Computed values

- S4 Ta1 W1, atomically thin sheet: DFT-PBEsol density of states N(E) averaged over approximately EF ± 0.4 eV 0.408 states/eV per atom
- Sb2 Se1 Te2 (R3m, rhombohedral), atomically thin sheet, number of layers: 2: PBE+D4 (remark: doubtful) ionisation energy 5.29 eV
- silicon (Si), (111) facet, 15.7 Å slab, dangling bonds saturated with H: PET-OMat-S (machine-learned potential) surface energy referenced to the bulk and molecular H2 0.065 J m-2
- copper indium telluride (CuInTe2) (I-42d, tetragonal): DFT (LDA) lattice constant a 6.099 Å, cell parameter along the c axis 12.21 Å; vs lab value: a = 6.179, c = 12.365 Å (chalcopyrite, 298 K)